[r2SCAN+U+rVV10] Mn₂NiTl₂O₆ (R-3): density-of-states mass of conduction electrons = 2.3 m_e, effective DOS Nc (T = 300 K) = 8.6e+19 cm⁻³, energy offset of the next same-spin conduction band = 0.08 eV, energy offset to the CBM of the other spin channel = 0.36 eV, hole mass = 0.41 m_e, effective hole mass for density of states calculations = 0.26 m_e